Task: estimate the r2SCAN+rVV10 result for Zn2TeSe (space group P-4m2) (temperature: 300, grain: 1).
Answer: lattice thermal conductivity in its best direction at 300 K by the Boltzmann equation in r2SCAN 13.47 W/(m K), mean lattice thermal conductivity with one isotope of each element at 300 K by the Boltzmann equation in r2SCAN 13.61 W/(m K), share of the heat-carrying phonons' scattering that is by four-phonon collisions at 300 K by the Boltzmann equation in r2SCAN 17.3 %, free path beyond which half of the heat is carried at 300 K by the Boltzmann equation in r2SCAN 146.4 nm, lattice thermal conductivity along a at 300 K by the Boltzmann equation in r2SCAN 13.47 W/(m K) and lattice thermal conductivity along b at 300 K by the Boltzmann equation in r2SCAN 13.47 W/(m K)

Q: What does r2SCAN give for LaRhSn (space group P-62m)?
A: The volume is 23.0 Å³ per atom.

Task: estimate the Boltzmann equation in r2SCAN result for Sr4TiN4 (space group P-1).
Answer: share of the lattice thermal conductivity that is tunnelling between modes at 300 K by the Boltzmann equation in r2SCAN 13.06 %, ratio of the best direction's lattice thermal conductivity to the worst's at 300 K by the Boltzmann equation in r2SCAN 1.20, lattice thermal conductivity in its worst direction at 300 K by the Boltzmann equation in r2SCAN 2.49 W/(m K), mean width of the phonons, as a share of their frequency, at 300 K by the Boltzmann equation in r2SCAN 2.86 %, mean lattice thermal conductivity at 300 K by the Boltzmann equation in r2SCAN 2.71 W/(m K) and mean lattice thermal conductivity in r2SCAN at 300 K in grains of 50 nm 1.7 W/(m K)

Q: What does HSEsol give for CsErS2 (space group R-3m)?
A: The density is 5.51 g/cm³ and the energy above competing phases is -75 meV/atom.

Task: estimate the HSE06 result for cristobalite-like BPO4.
Answer: computed least direct gap 9.63 eV, density 2.73 g/cm³ and energy above competing phases -195 meV/atom
When it is measured, the density is 2.804 g/cm³ (tetragonal, X-ray density, grown by chemical transport).

Task: estimate the r2SCAN+rVV10 result for La4P3S (space group Cmmm).
Answer: net moment 0.00 μB per atom

Q: What does HSE06 give for Sb2SiO5 (space group Cmc2_1)?
A: The computed least direct gap is 4.44 eV, the computed band gap with spin-orbit coupling is 4.34 eV, the density is 5.25 g/cm³ and the energy above competing phases is 79 meV/atom.

Task: estimate the r2SCAN with the gap of HSE06, with independent particles result for orthorhombic Y2W3O12.
Answer: film's extinction coefficient k at 193 nm 0.17 and film's refractive index n at 193 nm 2.51

Q: What does r2SCAN give for Sr3PtZn3 (space group C2/m)?
A: The width of the hyperbolic range of photon energy is 0.00 eV, the chroma C* is 2, the lightness L* is 78.3, the redness a* is 1, the yellowness b* is 2 and the least plasma energy over polarisations is 2.29 eV.

Task: estimate the HSE06 result for Ca2Ga2S5 (space group Pbca).
Answer: computed least direct gap 3.67 eV and computed band gap with spin-orbit coupling 3.67 eV

Q: What does BSE on r2SCAN give for CsCOF3 (space group P2_1/c)?
A: The linear dichroism of the C K edge is 23.40 Mb and the depth of the C K edge's first peak under the conduction band by the Bethe-Salpeter equation is 4.3 eV.

Task: estimate the r2SCAN result for Co3Ge (space group P6_3/mmc).
Answer: computed band gap 0.00 eV

Task: estimate the strained cells' levels (r2SCAN, without spin-orbit coupling) result for spinel CdIn2S4.
Answer: electrons' deformation potential 6.7 eV

Task: estimate the DD-RSH-CAM with spin-orbit coupling result for zircon-type ThSiO4.
Answer: computed excess of the least direct gap over the band gap by DD-RSH-CAM 0.12 eV

Q: What does r2SCAN give for the Mg4Ag3 (105) surface (space group I4/mmm)?
A: The work function is 3.95 eV.

Task: estimate the HSE06 result for MgGa2S4 (space group C2/c).
Answer: computed least direct gap 3.22 eV